{"compound": "amorphous SiO2 with 4.1 OH per nm²", "system": "reaction O-H* + HfCl4 → O-HfCl3* + HCl at a full inhibitor layer of pivalic acid (bound by tBuCOOH + OH* → C5H9O2* + H2O; 2.8 per nm²), 1.45 nm² cell, gas at 10 Pa", "method": "transition-state theory on optB88-vdW//r2SCAN+rVV10", "remark": "not checked against measurements; one patch of a glass that a learned potential made; the slab has a lower form; with estimated vibrations", "Arrhenius activation energy E_a with the adsorbed state as initial state, T = 250 °C [eV]": 0.56, "log10 of the forward rate constant from the adsorbed state (s⁻¹) at 250 °C": 7.7, "decadic logarithm of the reverse reaction rate constant, k in s⁻¹, at 250 °C": 11.6, "log10 of the fraction of impinging molecules that react at 250 °C": 0.0}